Simulation summary

We ran EAM (force field) on FeCoNi (I4mm) and found that its elastic constant C44 is 109.4 GPa. We ran HSE06@PBE on the (110) surface plane of B2 cesium chloride (thickness t = 14.4 Å) and found that its electron affinity is 0.77 eV. We ran DFT (LDA) on a 2D sheet of AlGa2N3 (Fmm2, No. 42) (thickness 1 layer) and found that its ionization potential is 5.64 eV. When NbVO5 (Pnma, No. 62) is calculated with DFT-PBEsol, the formation energy is -2.61 eV/atom. When a neutral Li interstitial (Li(i)) in CuZnS2 (P3m1, No. 156) (+2% biaxial strain in the (0001) plane, 36-atom supercell) is calculated with DFT (r2SCAN), the density of states within about 0.4 eV of the Fermi level is 0.445 states/eV per atom. We ran vdW-DF-cx on a (10-10) film of PdTe2 (about 10 Å thick) and found that its work function is 4.96 eV. We ran WC on a neutral Al vacancy (next to 6 Al and 8 Ru) in Ru5CuAl6 (Cmmm) (24-atom cell) and found that its density of states within about 0.4 eV of the Fermi level is 0.662 states/eV per atom. We ran DFT-PBE on a neutral vanadium antisite on the Co site in VCoSi (F-43m, No. 216) (24 atoms/cell) and found that its mean outward shift of the defect site's first shell of neighbours is 0.050 Å and its largest shift of a host atom is 0.076 Å.